DFT results

crystal	symmetry	case	method	remark	result	experiment
FeCoNi2	Cmmm, no. 65	cell parameters taken from FeCoPt2	DFT-PBE	-	electronic DOS in a window of about ±0.2 eV centered on the Fermi energy 1.021 states/eV per atom; average electron speed at the Fermi level 2.727 10⁵ m/s; spin polarisation in the vicinity of the Fermi level -66.42 %; maximum local spin moment 2.989 Bohr magnetons; direction-averaged ωp 5.791 eV; directionally averaged resistivity–mean free path product 9.146 10⁻¹⁶ Ω m²	-
ordered Sn0.2Si0.3Ge0.5	R3m, no. 160	uniaxially strained by -4.5% along [1-100], zero transverse strain	DFT-PBE	-	electronic DOS in a window of about ±0.2 eV centered on the Fermi energy 0.092 states/eV per atom; energy relative to the unstrained structure 18.11 meV/atom; uniaxial stress (+ tensile, − compressive) -5.155 GPa	-
ruthenium monoarsenide	Pnma, no. 62	-3% strain applied along the [001] axis	DFT (r2SCAN)	-	electronic DOS in a window of about ±0.2 eV centered on the Fermi energy 0.890 states/eV per atom; energy relative to the unstrained structure 6.111 meV/atom; uniaxial stress (+ tensile, − compressive) -2.794 GPa	-
cadmium metal	Fm-3m, no. 225	-	AM05	-	electronic DOS in a window of about ±0.2 eV centered on the Fermi energy 0.373 states/eV per atom; elastic stiffness coefficient c11 94.28 GPa; elastic stiffness coefficient c12 49.75 GPa; elastic stiffness coefficient c44 2.88 GPa	-
SrFe2HfO6	R32, no. 155	-	WC	not the ground state	electronic DOS in a window of about ±0.2 eV centered on the Fermi energy 0.554 states/eV per atom; spin polarisation in the vicinity of the Fermi level -38.78 %; maximum local spin moment 2.970 Bohr magnetons	-
ruthenium oxide	P4_2/mnm, no. 136	(001) in-plane biaxial strain of +2%	DFT-PBE	-	electronic DOS in a window of about ±0.2 eV centered on the Fermi energy 0.661 states/eV per atom	-
HFeSe2	Cmcm, no. 63	-	DFT-PBEsol	doubtful	electronic DOS in a window of about ±0.2 eV centered on the Fermi energy 0.718 states/eV per atom	-
cobalt monoboride	Pnma, no. 62	external pressure of 2.5 GPa	rSCAN	doubtful	electronic DOS in a window of about ±0.2 eV centered on the Fermi energy 0.177 states/eV per atom	-
body-centered cubic tantalum metal	-	-	DFT (r2SCAN)	-	electronic DOS in a window of about ±0.2 eV centered on the Fermi energy 1.266 states/eV per atom; average electron speed at the Fermi level 6.125 10⁵ m/s; polycrystalline shear modulus in the Voigt-Reuss-Hill approximation 63.88 GPa; Hill Young's modulus EH 173.3 GPa; elastic stiffness coefficient c11 269.1 GPa; elastic stiffness coefficient c12 166.5 GPa	shear modulus 69.2 GPa (bcc), Young's modulus 186 GPa (body-centered cubic, 298 K), C11 266.8 GPa (bcc, single crystal, 300 K), C12 160.8 GPa (single crystal, 300 K)
V2RuFe	P4/mmm, no. 123	(100) in-plane biaxial strain of -0.8%	LAK	doubtful	electronic DOS in a window of about ±0.2 eV centered on the Fermi energy 0.923 states/eV per atom; spin polarisation in the vicinity of the Fermi level 11.02 %; maximum local spin moment 2.274 Bohr magnetons	-
TaW2Mo3	Pm, no. 6	-0.75% strain applied along the [100] axis	DFT-PBE	-	electronic DOS in a window of about ±0.2 eV centered on the Fermi energy 0.449 states/eV per atom	-
TaPd5	F-43m	on the lattice of HfPd5	DFT-PBEsol	-	electronic DOS in a window of about ±0.2 eV centered on the Fermi energy 0.501 states/eV per atom	-
YPdGaO4	I4mm, no. 107	-	DFT (r2SCAN)	doubtful	electronic DOS in a window of about ±0.2 eV centered on the Fermi energy 0.104 states/eV per atom	-
Cd3AsBi	Cmme, no. 67	-	DFT-PBE	-	electronic DOS in a window of about ±0.2 eV centered on the Fermi energy 0.347 states/eV per atom	-
ordered Ta0.5Nb0.5N	P3m1, no. 156	-	DFT-PBEsol	-	electronic DOS in a window of about ±0.2 eV centered on the Fermi energy 0.249 states/eV per atom; average electron speed at the Fermi level 3.353 10⁵ m/s	-
Ti2Ta2NbCo5	P4/mmm, no. 123	(110) in-plane biaxial strain of -1.5%	vdW-DF	-	electronic DOS in a window of about ±0.2 eV centered on the Fermi energy 1.310 states/eV per atom; average in-plane stress (tensile positive) -2.701 GPa	-
Au4PbSiP4	Amm2, no. 38	-	DFT (r2SCAN)	-	electronic DOS in a window of about ±0.2 eV centered on the Fermi energy 0.249 states/eV per atom	-
W2CoNiSi2	R-3m	-	DFT-PBEsol	-	electronic DOS in a window of about ±0.2 eV centered on the Fermi energy 0.508 states/eV per atom; spin polarisation in the vicinity of the Fermi level 14.84 %; maximum local spin moment 0.876 Bohr magnetons	-
TiNbSi2	Immm	-3.6% uniaxial strain along [010]	DFT-PBEsol	-	electronic DOS in a window of about ±0.2 eV centered on the Fermi energy 0.554 states/eV per atom; average electron speed at the Fermi level 5.140 10⁵ m/s; energy relative to the unstrained structure 8.591 meV/atom; uniaxial stress (+ tensile, − compressive) -4.702 GPa	-
InBAs2	R3m, no. 160	-	DFT (LDA)	-	electronic DOS in a window of about ±0.2 eV centered on the Fermi energy 0.093 states/eV per atom	-
PtNiGeSi	Pm, no. 6	(001) in-plane biaxial strain of +1.2%	AM05	-	electronic DOS in a window of about ±0.2 eV centered on the Fermi energy 0.351 states/eV per atom	-
Ge2Ga2Se5	P-3m1, no. 164	-	r2SCAN+rVV10	-	electronic DOS in a window of about ±0.2 eV centered on the Fermi energy 0.135 states/eV per atom	-
Ag2Ni3Sn2	C2/m, no. 12	+1.5% strain applied along the [010] axis	WC	-	electronic DOS in a window of about ±0.2 eV centered on the Fermi energy 0.656 states/eV per atom	-
TiTaC2	R-3m, no. 166	-	DFT (r2SCAN)	-	electronic DOS in a window of about ±0.2 eV centered on the Fermi energy 0.282 states/eV per atom; average electron speed at the Fermi level 7.171 10⁵ m/s	-
ZrCr4N5	R-3m, no. 166	-	DFT-PBE	-	electronic DOS in a window of about ±0.2 eV centered on the Fermi energy 0.583 states/eV per atom; spin polarisation in the vicinity of the Fermi level 49.99 %; maximum local spin moment 2.608 Bohr magnetons	-
Si	Pm-3m	-	GFN1-xTB (tight binding)	-	electronic DOS in a window of about ±0.2 eV centered on the Fermi energy 0.630 states/eV per atom; average electron speed at the Fermi level 8.107 10⁵ m/s	-
niobium monophosphide	P-6m2, no. 187	-	DFT-PBEsol	-	electronic DOS in a window of about ±0.2 eV centered on the Fermi energy 0.253 states/eV per atom; polycrystalline shear modulus in the Voigt-Reuss-Hill approximation 120.6 GPa; Hill Young's modulus EH 301.2 GPa; elastic stiffness coefficient c11 280.3 GPa; elastic stiffness coefficient c12 120.6 GPa; elastic stiffness coefficient c13 157.8 GPa	-
fluorite-type PtIn2	-	-	DFT-PBEsol	-	electronic DOS in a window of about ±0.2 eV centered on the Fermi energy 0.398 states/eV per atom; average electron speed at the Fermi level 10.91 10⁵ m/s	-
ScCrB4	Pmmm, no. 47	-	DFT-PBE	-	electronic DOS in a window of about ±0.2 eV centered on the Fermi energy 0.230 states/eV per atom; spin polarisation in the vicinity of the Fermi level 26.76 %; maximum local spin moment 1.236 Bohr magnetons	-
Cu2NiSn	F-43m	at 15 GPa	DFT (r2SCAN)	-	electronic DOS in a window of about ±0.2 eV centered on the Fermi energy 0.335 states/eV per atom; average electron speed at the Fermi level 9.447 10⁵ m/s	-
ordered In0.5Al0.5	R-3m, no. 166	external pressure of 2 GPa	RPBE	-	electronic DOS in a window of about ±0.2 eV centered on the Fermi energy 0.422 states/eV per atom; average electron speed at the Fermi level 14.00 10⁵ m/s	-
CdPbSn	Fmmm, no. 69	-	DFT (r2SCAN)	-	electronic DOS in a window of about ±0.2 eV centered on the Fermi energy 0.415 states/eV per atom	-